Computed values

Compound & Space group & System & Theory & Result \\
\hline
O5 Sb1 V1 & No. 15 & - & r²SCAN+U & net magnetic moment 0.00 μB/atom \\
Cu1 Nb2 Ni5 & No. 123 & (112)-oriented surface, slab: large & r²SCAN & adsorption energy of H by r2SCAN -0.89 eV; adsorption energy of N by r2SCAN -1.09 eV; adsorption energy of H less that of N by r2SCAN 0.20 eV \\